compound, case, theory, remark, result
amorphous In-Ga-Zn oxide (In:Ga:Zn = 10:1:1), "O atom (bonded to 3 In; 3.95 Å from the defect) at interstitial H (charge -1; as H on metal; nearest metals In at 1.9 Å, In at 2.0 Å, Zn at 2.5 Å, In at 3.0 Å and In at 3.6 Å)", LAK on r²SCAN geometries, such values missed their lab check; a learned potential made the glass; usually not the lowest form at this charge, quadrupole coupling C_Q of ¹⁷O 4.53 MHz
amorphous oxide of Ga and Zn in the atomic ratio 5:1, "O atom (bonded to 3 Ga at 1.80 to 2.01 Å) (the lower in coupling of 2 such), defect-free, quenched sample 6", HSE06 on r²SCAN geometries, such values missed their lab check; a learned potential made the glass, quadrupole coupling C_Q of ¹⁷O 4.33 MHz
amorphous oxide of Ga and Zn in the atomic ratio 1:1, "O atom (bonded to 1 Ga and 2 Zn at 1.80 to 1.95 Å) (the highest in coupling of 3 such), defect-free, quenched sample 6", HSE06 on r²SCAN geometries, such values missed their lab check; a learned potential made the glass, quadrupole coupling C_Q of ¹⁷O 4.99 MHz
amorphous oxide of In and Zn in the atomic ratio 1:3, "O atom (bonded to 3 In; 3.42 Å from the defect) at an O vacancy holding one H (charge +1; as H on metal; the missing O was bonded to 3 In and 1 Zn; nearest metals In at 2.0 Å, In at 2.3 Å, Zn at 2.6 Å, In at 2.7 Å and In at 3.6 Å)", LAK on r²SCAN geometries, such values missed their lab check; a learned potential made the glass, quadrupole coupling C_Q of ¹⁷O 4.30 MHz
amorphous In-Ga-Zn-O (In:Ga:Zn = 1:3:6), "O atom (bonded to 1 Ga and 3 Zn at 1.94 to 2.10 Å), defect-free, quenched sample 6", HSE06 on r²SCAN geometries, such values missed their lab check; a learned potential made the glass, quadrupole coupling C_Q of ¹⁷O 6.01 MHz
amorphous In-Zn oxide (In:Zn = 1:5), "O atom (bonded to 1 In and 3 Zn; 3.00 Å from the defect) at an O vacancy (charge +2; the missing O was bonded to 4 Zn; nearest metals Zn at 1.9 Å, Zn at 2.2 Å, Zn at 2.5 Å, Zn at 2.5 Å and Zn at 3.3 Å)", HSE06 on r²SCAN geometries, such values missed their lab check; a learned potential made the glass, quadrupole coupling C_Q of ¹⁷O -3.94 MHz
amorphous In-Ga-Zn oxide (In:Ga:Zn = 2:1:3), "O atom (bonded to 2 In, 1 Ga and 1 Zn at 1.84 to 2.39 Å), defect-free, quenched sample 7", HSE06 on r²SCAN geometries, such values missed their lab check; a learned potential made the glass, quadrupole coupling C_Q of ¹⁷O -3.98 MHz
amorphous Ga-Zn oxide (Ga:Zn = 1:2), "O atom (bonded to 1 Ga and 3 Zn; 2.88 Å from the defect) at an O vacancy (charge +2; the missing O was bonded to 1 Ga and 3 Zn; nearest metals Zn at 2.5 Å, Zn at 2.7 Å, Zn at 2.8 Å, Zn at 2.9 Å and Ga at 3.0 Å)", LAK on r²SCAN geometries, such values missed their lab check; a learned potential made the glass; includes a lasting rearrangement of the glass, quadrupole coupling C_Q of ¹⁷O 3.30 MHz
amorphous oxide of In and Zn in the atomic ratio 2:1, "O atom (bonded to 2 In and 2 Zn; 2.79 Å from the defect) at an O vacancy (charge 0; the missing O was bonded to 3 In; nearest metals In at 1.6 Å, In at 2.0 Å, In at 2.1 Å, Zn at 3.6 Å and Zn at 3.6 Å)", r2SCAN, "such values missed their lab check; a learned potential made the glass; the sign means little, as η is near 1", quadrupole coupling C_Q of ¹⁷O 1.84 MHz; field-gradient asymmetry η 1
amorphous In-Ga-Zn-O (In:Ga:Zn = 1:2:1), "O atom (neighbours Ga at 1.82 Å (which has 4 O), Ga at 1.87 Å (4 O), In at 2.24 Å (6 O); 2.72 Å from the defect) at an O vacancy holding one H (charge +1; as H on metal; the missing O was bonded to 2 Ga and 1 Zn; nearest metals Ga at 1.6 Å, Zn at 2.6 Å, Ga at 2.7 Å, Ga at 2.9 Å and Ga at 3.1 Å)", r2SCAN, such values missed their lab check; a learned potential made the glass, quadrupole coupling C_Q of ¹⁷O 5.40 MHz; field-gradient asymmetry η 0.47
amorphous In-Ga-Zn-O (In:Ga:Zn = 1:4:1), "O atom (bonded to 2 Ga and 1 Zn at 1.85 to 1.92 Å), defect-free, quenched sample 4", r2SCAN, such values missed their lab check; a learned potential made the glass, quadrupole coupling C_Q of ¹⁷O 4.92 MHz; field-gradient asymmetry η 0.30
amorphous In-Ga oxide (In:Ga = 1:2), "O atom (bonded to 3 Ga; 3.38 Å from the defect) at an O vacancy (charge +2; the missing O was bonded to 3 Ga; nearest metals Ga at 1.8 Å, Ga at 2.1 Å, Ga at 2.8 Å, In at 3.1 Å and Ga at 3.5 Å)", HSE06 on r²SCAN geometries, such values missed their lab check; a learned potential made the glass, quadrupole coupling C_Q of ¹⁷O 6.38 MHz